Calculated properties

Al(C2H5)3 adsorbed on Al-terminated θ-CuAl2(001) precovered with 2.2 Me-amd per nm², 1.83 nm² cell, Me-amd: N,N'-dimethylacetamidinate by rev-vdW-DF2 (remark: this method missed its lab check on clean surfaces; the surface itself rearranges; the layer has a lower arrangement that the search missed) -> binding energy to the surface (negative if bound) -1.22 eV
Ni(iPr-dad)2 adsorbed on Al/Ni-terminated NiAl(110) precovered with 7.3 CH3 per nm², 1.64 nm² cell, iPr-dad: 1,4-diisopropyl-1,4-diazabutadiene by optB88-vdW//rev-vdW-DF2 (remark: the same calculation in rev-vdW-DF2 missed its lab check on clean surfaces) -> binding energy to the surface (negative if bound) -1.05 eV, weakening of adsorption relative to the clean surface (positive if weaker) 0.34 eV
HI on the Ru(0001) surface at a 2,3-dimethyl-1,3-butadiene precoverage of 1.3 molecules nm⁻², 1.59 nm² cell, dmbd: 2,3-dimethylbutadiene by r²SCAN+rVV10//rev-vdW-DF2 (remark: the same calculation in rev-vdW-DF2 missed its lab check on clean surfaces) -> binding energy to the surface (negative if bound) -0.84 eV
Ru(CO)5 adsorbed on Al-terminated RuAl(100) precovered with 3.1 CH3CH(CH2)CH3 per nm², 1.61 nm² cell by r²SCAN+rVV10//rev-vdW-DF2 (remark: the same calculation in rev-vdW-DF2 missed its lab check on clean surfaces) -> binding energy to the surface (negative if bound) -1.90 eV, weakening of adsorption relative to the clean surface (positive if weaker) 0.40 eV
Ni(CO)4 adsorbed on Si-terminated NiSi2(111) precovered with 7.8 Cl per nm², 1.15 nm² cell by optB88-vdW//rev-vdW-DF2 (remark: the same calculation in rev-vdW-DF2 missed its lab check on clean surfaces) -> binding energy to the surface (negative if bound) -0.42 eV, weakening of adsorption relative to the clean surface (positive if weaker) 0.07 eV
CoCp2 adsorbed on Si0.5Ge0.5(100), with OH on each dimer's Si and H on its Ge, on alternate sides of the row, coverage 0.82 per nm², intact by r²SCAN+rVV10 (remark: not checked against measurements; one random arrangement of the alloy) -> ΔE$_{ads}$ (negative means binding) -0.78 eV
Ti(N(CH3)2)2Cl2 adsorbed on Al-terminated Al3Ti(110) precovered with 8.6 C per nm², 1.4 nm² surface supercell by optB88-vdW//rev-vdW-DF2 (remark: the same calculation in rev-vdW-DF2 missed its lab check on clean surfaces; the surface itself rearranges; the layer rearranges into a lower form than its reference; it may split as it lands; the layer has a lower arrangement that the search missed; may include a further rebuilding of the surface) -> binding energy to the surface (negative if bound) -3.72 eV, weakening of adsorption relative to the clean surface (positive if weaker) -1.48 eV
SiMe4 adsorbed on hydroxylated bixbyite In2O3(111), with 3.4 bridging OH per nm², adsorbed as the whole molecule, 0.56 per square nanometre by RPBE-D3//r²SCAN+rVV10 (remark: not checked against measurements) -> ΔE$_{ads}$ (negative means binding) -0.56 eV
GaN(0001) with OH on three of every four top Ga atoms and H$_{2}$O on the fourth, with adsorbed SiF$_{4}$, adsorbed as the whole molecule, 0.95 per square nanometre by rev-vdW-DF2//r²SCAN+rVV10 (remark: not checked against measurements; the slab has an unscreened polarization field; the surface is metastable, as it has a lower form; a bond of the surface opens) -> ΔE$_{ads}$ (negative means binding) -0.84 eV
adsorbed MoF$_{6}$ on tetragonal MoSi$_{2}$(112) (Si termination, 4.8 I/nm² preadsorbed), 1.24 nm² surface supercell by RPBE//rev-vdW-DF2 (remark: the same calculation in rev-vdW-DF2 missed its lab check on clean surfaces; the surface itself rearranges; the layer rearranges into a higher form than its reference, and a lower one may exist; a ligand has nearly left the adsorbed molecule) -> binding energy to the surface (negative if bound) 0.62 eV, weakening of adsorption relative to the clean surface (positive if weaker) 2.54 eV
MeOH adsorbed on fluorinated MgO(111), with 13.1 bridging F per nm², adsorbed as the whole molecule, 1.09 per square nanometre by rev-vdW-DF2//r²SCAN+rVV10 (remark: not checked against measurements) -> ΔE$_{ads}$ (negative means binding) -0.16 eV
Mo((CH3)3CN)2(N(CH3)2)2 adsorbed on Si-terminated Mo3Si(110) by RPBE//rev-vdW-DF2 (remark: the same calculation in rev-vdW-DF2 missed its lab check) -> binding energy to the surface (negative if bound) 0.46 eV